PBEsol predicts that monoclinic Hg₄SeSTe₂ [C2] has an energy of mixing from Hg2SeTe and Hg2STe in the I-42d structure of 0.701 meV/atom.